| crystal | symmetry | case | functional | remark | result |
|---|---|---|---|---|---|
| MgScGa | P63/mmc | - | PBEsol | - | electronic DOS in a window of about ±0.4 eV centered on the Fermi energy 0.334 states/eV per atom |
| Ti2CrIr | P4/mmm | - | PBEsol | - | electronic DOS in a window of about ±0.4 eV centered on the Fermi energy 0.827 states/eV per atom; shear modulus (VRH average) 102.1 GPa; Young's modulus (Voigt–Reuss–Hill average) 265.3 GPa; elastic stiffness constant C11 343.3 GPa; elastic stiffness constant C12 164.0 GPa; elastic stiffness constant C13 146.1 GPa |
| BaPtPdIn2 | P4/nmm | - | r2SCAN+SOC | - | electronic DOS in a window of about ±0.4 eV centered on the Fermi energy 0.524 states/eV per atom |
| ZrTiN2 | P4mm | P substituting for N (site 3 of 6), 1 in 24 | r²SCAN | - | electronic DOS in a window of about ±0.4 eV centered on the Fermi energy 0.402 states/eV per atom |
| TiNbWN3 | P-6 | - | rev-vdW-DF2 | - | electronic DOS in a window of about ±0.4 eV centered on the Fermi energy 0.090 states/eV per atom |
| AgCu2TiS4 | I-42m | S-site Cl (Cl_S), 1 in 16 | PBEsol | - | electronic DOS in a window of about ±0.4 eV centered on the Fermi energy 0.564 states/eV per atom |
| awaruite (Ni3Fe) | - | Ni-site Ti (Ti_Ni), 1 in 24 | N12 | doubtful | electronic DOS in a window of about ±0.4 eV centered on the Fermi energy 1.026 states/eV per atom; electron spin polarization in an energy window around EF -58.02 %; total spin magnetic moment of the cell 32.89 μ_B; largest single-site spin moment (m_max) 2.725 μ_B |
| WFeCo2 | P4/mmm | W-site Mo (Mo_W), 1 in 8 | HISS | - | electronic DOS in a window of about ±0.4 eV centered on the Fermi energy 0.205 states/eV per atom |